DFT results

clean Si(100)-p(2×2) surface with asymmetric dimers, surface Si atom (bonded to 3 Si, and to C of the adsorbate; 0.3 Å below the adsorbate-free surface's top heavy atom; one of 4 alike) beside intact adsorbed benzene, coverage 0.85 per nm²; r²SCAN on r²SCAN+rVV10 geometries; Bader charge on Si in the ground state 0.60 e; Q_Bader of Si (final state, incl. core-hole charge) -0.83 e; range of initial-state Si 2p3/2 core-level shifts among like atoms (max − min) 0.17 eV
tetragonal AlN2Ti (I41/amd, no. 141), Si-for-Al substitution (Si_Al), an ordered alloy; DFT (r2SCAN); Bader charge on Si 3.10 e; local magnetic moment on Si 0.0 μB; relaxation volume -1.0 Å3; shortest Si-N interatomic distance 1.89 Å
4H-SiC(0001) with a full monolayer of hydrogen atop the surface silicon atoms, Si atom (in C3H9Si; bonded to 3 C, and to Si of the surface) of the adsorbed product of the step Si-H* + SiMe3(NMe2) → Si-SiMe3* + HNMe2, coverage 1.02 per nm²; r²SCAN on r²SCAN+rVV10 geometries (remark: the product may have lower forms); Bader charge on Si in the ground state 2.15 e; Q_Bader of Si (final state, incl. core-hole charge) 0.96 e; adsorbate Bader electron gain in the core-hole state (overstates charge transfer) 0.77
α-Al2O3 (R-3c), Si on Al's site next to a vacancy of O, charge -1, atom: Si with 2 O at 1.84 to 1.87 Å and 1 Al at 2.34 Å, part of the defect; DFT (r2SCAN); ground-state Bader charge of Si 0.26 e
bare β-Si3N4(0001), surface Si atom (bonded to 3 N, and to C of the adsorbate; 0.1 Å below the adsorbate-free surface's top heavy atom) beside reacted SiMe3Cl (split into C3H8Si (on N and Si), H (on N) and Cl (on Si)), coverage 0.67 per nm²; r²SCAN on r²SCAN+rVV10 geometries (remark: the surface is metastable, as it has a lower form; other products may be lower); Bader charge on Si in the ground state 2.98 e; Q_Bader of Si (final state, incl. core-hole charge) 2.66 e
SiO2(101) (α-cristobalite, single SiOH: 4.9 nm⁻²), Si atom (in Cl2H2NSi; bonded to N and 2 Cl, and to O of the surface) of the adsorbed product of the step O-SiCl3* + NH3 → O-SiCl2(NH2)* + HCl (earlier: SiCl4 binds at O-H and loses Cl as HCl), coverage 0.61 per nm²; r²SCAN on r²SCAN+rVV10 geometries (remark: the product may have lower forms); Bader charge on Si in the ground state 3.05 e; Q_Bader of Si (final state, incl. core-hole charge) 2.86 e; adsorbate Bader electron gain in the core-hole state (overstates charge transfer) 0.23
bare NiSi(010), in the setting Pnma, whose b is the shortest axis, surface Si atom (bonded to 4 Ni and Si, and to O of the adsorbate; 0.1 Å above the adsorbate-free surface's top heavy atom) beside intact adsorbed COS, coverage 0.89 per nm²; r²SCAN on r²SCAN+rVV10 geometries (remark: the thin slab distorts; the surface is metastable, as it has a lower form); Bader charge on Si in the ground state 0.93 e; Q_Bader of Si (final state, incl. core-hole charge) 0.23 e
sinoite (N2OSi2), vacant Si site (Va_Si), charge -4; DFT (r2SCAN); mean Bader charge on 2 Si atoms at 2.7 Å from the defect centre 3.11 e; Bader effective charge of an individual N atom at a distance of 3.1 Å from the defect center -2.23 e; Bader effective charge of an individual Si atom at a distance of 3.3 Å from the defect center 3.12 e; Bader effective charge of an individual N atom at a distance of 3.4 Å from the defect center -2.21 e; Bader effective charge of an individual Si atom at a distance of 3.4 Å from the defect center 3.11 e; Bader effective charge of an individual Si atom at a distance of 3.8 Å from the defect center 3.11 e
tetragonal CNTi2 (I41/amd, no. 141), Si-for-Ti substitution (Si_Ti), an ordered alloy; DFT (r2SCAN); Bader charge on Si 2.90 e; local magnetic moment on Si 0.0 μB; relaxation volume -3.1 Å3; shortest Si-N interatomic distance 2.01 Å; shortest Si-C interatomic distance 2.03 Å
Si-terminated bare CoSi2(111) surface (outermost trilayer Si-Co-Si), surface Si atom (bonded to 3 Co and 2 Si, and to C of the adsorbate; 0.1 Å below the adsorbate-free surface's top heavy atom) beside intact adsorbed CF3COOH, coverage 0.91 per nm²; r²SCAN on r²SCAN+rVV10 geometries (remark: at best metastable, as a reacted form is lower); Bader charge on Si in the ground state 0.76 e; Q_Bader of Si (final state, incl. core-hole charge) -0.15 e
pristine Rh(111), Si atom (bonded to 3 C and Cl) of intact adsorbed SiMe3Cl, coverage 1.01 per nm²; r²SCAN on r²SCAN+rVV10 geometries (remark: at best metastable, as a reacted form is lower); Bader charge on Si in the ground state 2.78 e; Q_Bader of Si (final state, incl. core-hole charge) 1.83 e; adsorbate Bader electron gain in the core-hole state (overstates charge transfer) 0.48
bare Cu(111), Si atom (in H2ISi; bonded to 2 H and I, and to 3 Cu of the surface) of reacted SiH2I2 (split into H2ISi (on Cu) and I (on Cu)), coverage 1.14 per nm²; r²SCAN on r²SCAN+rVV10 geometries (remark: other products may be lower); Bader charge on Si in the ground state 1.51 e; Q_Bader of Si (final state, incl. core-hole charge) 0.55 e; adsorbate Bader electron gain in the core-hole state (overstates charge transfer) 1.23
cubic AlRu (Pm-3m, no. 221), substitutional Si on the Ru sublattice at an anti-phase boundary on (110), with a shift of 1/2[1-11], after sliding sideways from the ideal structure; DFT (r2SCAN); Bader charge of Si at the site nearest the fault plane -0.65 e; nearest-neighbour distance of Si at the site closest to the fault plane 2.532 Å; distance between Si and its closest neighboring atom, far from the fault 2.705 Å; V_rel (far from the fault) 1.0 Å3
SH- and H-passivated Ge(100)-2×1 (one of each per dimer, SH lining one side of the row and H the other), Si atom (in C3H9Si; bonded to 3 C, and to S of the surface) of the adsorbed product of the step S-H* + SiMe3(NMe2) → S-SiMe3* + HNMe2, coverage 0.78 per nm²; r²SCAN on r²SCAN+rVV10 geometries (remark: the product may have lower forms); Bader charge on Si in the ground state 2.75 e; Q_Bader of Si (final state, incl. core-hole charge) 1.68 e; adsorbate Bader electron gain in the core-hole state (overstates charge transfer) 0.65
zinc-blende AsGa, H interstitial defect next to a Si-for-As substitution (H_i–Si_As), charge 0, atom: Si with 1 H at 1.53 Å and 3 Ga at 2.38 Å, part of the defect; DFT (r2SCAN); ground-state Bader charge of Si 0.37 e
Si at an Ta site in a-TaN, mean over sites; DFT (r2SCAN) (remark: a learned potential made the glass); Bader charge on the Si atom 2.01 e; volume enclosed by the zero-flux surfaces around Si 7.9 Å3; magnetic moment of Si 0.0 μB; shortest Si–X distance (X = any atom) 1.75 Å
clean (110)-oriented NiAl surface, Si atom (bonded to 2 Ni and Al of the surface) of reacted SiI4 (split into Si (on Al and Ni) and 4 × I (on Al and Ni)), coverage 1.08 per nm²; r²SCAN on r²SCAN+rVV10 geometries (remark: other products may be lower); Bader charge on Si in the ground state -0.02 e; Q_Bader of Si (final state, incl. core-hole charge) -0.67 e; adsorbate Bader electron gain in the core-hole state (overstates charge transfer) 1.62
hexagonal CW (P-6m2, no. 187), Si-for-W substitution (Si_W); DFT (r2SCAN); Bader charge on Si 1.76 e; local magnetic moment on Si 0.0 μB; relaxation volume -1.5 Å3; shortest Si-C interatomic distance 2.14 Å; shortest Si-W interatomic distance 2.73 Å
monoclinic GaInO4Zn (P2/m, no. 10), Si-for-Ga substitution next to a Mg-for-Zn substitution (Si_Ga–Mg_Zn), Ga and Zn ordered in rows, charge +1, atom: Si with 4 O at 1.63 to 1.68 Å, part of the defect; DFT (r2SCAN); ground-state Bader charge of Si 3.20 e
pristine Mo(110), Si atom (in ClSi; bonded to Cl, and to 4 Mo of the surface) of reacted SiCl4 (split into ClSi (on Mo) and 3 × Cl (on Mo)), coverage 0.89 per nm²; r²SCAN on r²SCAN+rVV10 geometries (remark: other products may be lower); Bader charge on Si in the ground state 0.40 e; Q_Bader of Si (final state, incl. core-hole charge) -0.19 e; adsorbate Bader electron gain in the core-hole state (overstates charge transfer) 1.37
Ir(111) with a quarter monolayer of O adsorbed at fcc hollows in a (2×2) pattern, Si atom (bonded to 2 H and 2 Cl) of intact adsorbed SiH2Cl2, coverage 0.98 per nm²; r²SCAN on r²SCAN+rVV10 geometries (remark: at best metastable, as a reacted form is lower); Bader charge on Si in the ground state 2.72 e; Q_Bader of Si (final state, incl. core-hole charge) 1.78 e; adsorbate Bader electron gain in the core-hole state (overstates charge transfer) 0.59
hexagonal Ru (P63/mmc, no. 194), Si_Ru at the (10-12) CTB; DFT (r2SCAN); Bader charge of Si at the tighter fault-plane site 0.50 e; first-neighbour distance of Si at the tighter site in the fault plane 2.5 Å; QTAIM charge of Si at a site remote from the fault 0.34 e; distance between Si and its closest neighboring atom, far from the fault 2.634 Å; V_rel (far from the fault) -1.0 Å3
bare AlN(10-10), Si atom (in C4H12NSi; bonded to 2 C and N, and to N of the surface) of reacted SiMe2(NMe2)2 (split into C4H12NSi (on Al and N) and C2H6N (on Al)), coverage 1.08 per nm²; r²SCAN on r²SCAN+rVV10 geometries (remark: other products may be lower); Bader charge on Si in the ground state 2.87 e; Q_Bader of Si (final state, incl. core-hole charge) 2.18 e; adsorbate Bader electron gain in the core-hole state (overstates charge transfer) 0.39
clean (-111) face of ZrO2 in the monoclinic phase, Si atom (in F3Si; bonded to 3 F, and to O of the surface) of reacted SiF4 (split into F3Si (on O and Zr) and F (on Zr)), coverage 0.75 per nm²; r²SCAN on r²SCAN+rVV10 geometries (remark: other products may be lower); Bader charge on Si in the ground state 3.25 e; Q_Bader of Si (final state, incl. core-hole charge) 3.55 e; adsorbate Bader electron gain in the core-hole state (overstates charge transfer) 0.34
gaseous methoxytrimethylsilane (SiMe3(OMe)), Si atom (bonded to O and 3 C), isolated molecule; r²SCAN on r²SCAN+rVV10 geometries; Bader charge on Si in the ground state 2.90 e; Q_Bader of Si (final state, incl. core-hole charge) 2.20 e